First-principles data

1. CaAl2Si2 (calcium aluminum silicide) (space group P-3m1), (11-20) face, slab thickness = 8.3 Å: DFT-PBE (remark: doubtful: it includes the strain energy of another functional's geometry) surface energy σ 0.94 J/m2
2. vanadium(III) oxide bromide (VOBr), Cl atom occupying an O lattice site in a sheet, with 12.5% chlorine: DFT-r2SCAN (remark: doubtful) E_vac − EF 5.38 eV
3. iron thioindate (FeIn2S4) (space group I41/amd), Ag atom occupying a Fe lattice site, sublattice concentration 1/4: rSCAN mean density of states in a window of roughly ±0.4 eV centred on EF 0.201 states/eV per atom, spin polarisation in the vicinity of the Fermi level -98.11 %, total spin moment ms of the cell 13 Bohr magnetons, largest atomic spin magnetic moment 3.591 Bohr magnetons
4. monoclinic Cr3Se4(001) slab, slab thickness = 11.4 Å: DFT-PBEsol theoretical electronic band gap 0.00 eV
5. Be3CuO4 (space group Amm2), F substituting for O (next to 4 Be), 1 in 16: DFT-PBEsol total spin moment ms of the cell 0.002 Bohr magnetons, largest atomic spin magnetic moment 0.003 Bohr magnetons
6. orthorhombic perovskite monostrontium ruthenate(100) slab, slab thickness = 5.5 Å: DFT-PBE (remark: doubtful: it includes the strain energy of another functional's geometry) surface energy σ 0.93 J/m2
7. GeSi3O8 (space group Pmmm), neutral O monovacancy (site 3 of 4), supercell of 36 atoms: DFT-PBE average nearest-neighbor outward relaxation at the defect site -0.187 Å, maximum atomic displacement in the host lattice 0.710 Å
8. Bi3SbO4Br4 (space group I4mm): PBE+D3(BJ) electron effective mass 0.39 m0